Computed values

compound & symmetry & case & theory & remark & result \\
\hline
Hf6AlAs2 & P-62m & - & r²SCAN & - & density of electronic states g(E) within roughly 0.2 eV on either side of the Fermi level 0.258 states/eV per atom \\
Co7Ru5 & P3m1 & - & HSE06 & - & density of electronic states g(E) within roughly 0.4 eV on either side of the Fermi level 0.491 states/eV per atom; near-EF spin polarization -5.02 %; maximum atom-resolved spin moment 2.264 μB \\
GaNi2P & P21/c & - & PBEsol & - & incompressibility 162 GPa \\
Ge4PbSi10Sn & Amm2 & - & HSE06 & - & optical transition energy (median) 4.259 eV; alloy formation enthalpy from the I-42m parent compounds SnGe2Si5 and PbGe2Si5 0.338 meV per atom \\
Hf2RuSi2 & P4/mbm & neutral Hf vacancy, 30-atom cell & MVS & - & density of electronic states g(E) within roughly 0.4 eV on either side of the Fermi level 0.388 states/eV per atom \\
AuBi4Pd2(10-11) surface & R-3m & 3.9 Å thick film & HISS & - & density of electronic states g(E) within roughly 0.2 eV on either side of the Fermi level 0.132 states/eV per atom \\
monoclinic Pt3Si & - & As incorporated on the Si sublattice, 1 out of 8 & r²SCAN+SOC & - & density of electronic states g(E) within roughly 0.4 eV on either side of the Fermi level 0.313 states/eV per atom \\
ordered Ge0.75Si0.25 & R3m & neutral missing Ge atom (site 3 of 6), Ge-rich limit, 72-atom supercell & r²SCAN & doubtful & energy of formation 2.93 eV \\
Ag6Au8Pt & R-3 & - & PET-OMAD-S (machine-learned potential) & - & shear modulus (VRH average) 13.24 GPa; Hill Young's modulus EH 38.54 GPa; C11 177.5 GPa; C12 129.9 GPa; C13 119.7 GPa; C33 199.9 GPa \\
Ca3GaIn2Mg3(10-10) surface & P-62m & 20.6 Å thick film & r²SCAN & - & average nearest-neighbour interatomic distance 3.015 Å; slab thickness d between the centres of the outermost atoms 19.24 Å; minimum interatomic distance 2.813 Å \\
ilmenite-type zinc metatitanate & - & Hf incorporated on the Zn sublattice, x_Hf = 25% & PBEsol & - & total spin magnetic moment of the cell 1.998 μB; maximum atom-resolved spin moment 0.513 μB \\
Ga2Ru3V3(11-20) surface & R3m & 4.2 Å thick film & HSE06 & doubtful: it includes the strain energy of another functional's geometry & E_surf 2.34 J m-2 \\